Calculated properties

HSE06 predicts that In6NP3As2 (space group Cm) (remark: doubtful: it includes the strain energy of another functional's geometry) has a formation energy of -0.17 eV per atom.
r2SCAN+D3(BJ)-ATM gives a neutral nitrogen interstitial defect in Sr2Mg2SiGe (space group P4mm) (24-atom simulation cell, with respect to the elemental phases) an energy of formation of -0.42 eV.
OFR2 gives Pt6Ni5Al (space group C2/m) a DOS within ~0.4 eV of EF of 1.172 states/eV per atom, a spin polarization near the Fermi level of -42.11 % and a highest spin magnetic moment among all atomic sites of 0.756 μB.
HISS predicts that Mg3ZnO4(100) (space group P4/nmm) (4.5 Å thick film) has an IP of 5.25 eV.
r2SCAN+SOC predicts that a neutral hydrogen interstitial defect in LiSr3Ru2O9 (space group P-3) (45-atom simulation cell, with respect to the elemental phases) (remark: doubtful: it includes the strain energy of another functional's geometry) has an energy of formation of -0.75 eV.
PET-OMat-S (machine-learned potential) predicts that MnGaAl2(100) (space group I4/mmm) (7.5 Å thick film) has a surface energy γ of 1.29 J/m2.
PET-MAD-S 1.6 (machine-learned potential) gives CdSn3Se4(110) (space group P4/mmm) (14.7 Å thick film) a surface energy γ of 0.23 J/m2.
LDA gives a neutral molybdenum-site vacancy (next to 2 Mo and 6 Ta) in Ta2Mo5 (space group R-3m) (28-atom simulation cell, Ta-rich chemical potentials) (remark: doubtful: it includes the strain energy of another functional's geometry) an energy of formation of 3.85 eV.
vdW-DF3-opt2 gives Mg4IrPdGe2 (space group P-6m2) a DOS within ~0.4 eV of EF of 0.208 states/eV per atom.
LDA gives SrSnF6 (space group Fm-3m) (remark: doubtful) a directionally averaged hole effective mass (harmonic mean) of 5.850 mₑ.
r2SCAN+rVV10 predicts that Sn substituting for Si in V3Mn4Si (space group R-3m) (1 in 4) (remark: doubtful) has a DOS within ~0.4 eV of EF of 0.588 states/eV per atom, a spin polarization near the Fermi level of 19.76 %, a net spin magnetization integrated over the cell of 16.44 μB and a highest spin magnetic moment among all atomic sites of 2.569 μB.
PET-OMat-S (machine-learned potential) predicts that SrFeN2 (space group Cmce) has a B0 of 87 GPa.
HSE12s+SOC predicts that PtGaGe(110) (space group F-43m) (10.5 Å thick film) (remark: doubtful: it includes the strain energy of another functional's geometry) has a surface energy γ of 1.14 J/m2.
HSE06 predicts that BeGaSiN3 (space group Cc) has a theoretical energy band gap of 5.67 eV.
r2SCAN predicts that a neutral Ni vacancy (next to 3 Al, 2 Ge and 8 Ni) in Ni4AlGe (space group Pmc21) (24-atom cell) has a mean outward relaxation of the nearest neighbours around the defect of -0.034 Å and a largest displacement of a host atom of 0.255 Å.
LDA gives CuC4NH3I (space group P-1) (remark: doubtful) a directionally averaged hole effective mass (harmonic mean) of 2.350 mₑ.